DFT results

According to HSE06 ΔSCF on r2SCAN+rVV10 geometries, a C atom (in a molecule with no bond to the surface; bonded to 2 H, C and As; one of 3 alike) of intact adsorbed AsEt3 on α-cristobalite SiO2(101) with 4.9 single silanols per nm² (coverage 0.61 per nm²) (remark: its lab check passed, but had no case like this) has an E_B(C 1s) (adsorbate-free surface E_vac = 0, calibrated to one experimental line) of 289.99 eV.
According to PBEsol ΔSCF on r2SCAN+rVV10 geometries, a C atom (bonded to H and 2 C, and to Cu of the surface; one of 2 alike) of intact adsorbed ScCp3 on uncovered (111) face of copper (θ = 1.14 nm⁻²) (remark: its lab check passed, but had no case like this; partly dissociated, with a bond stretched by over 18%) has a C 1s core-level binding energy relative to E_F (calibrated against one experimental peak) of 284.26 eV.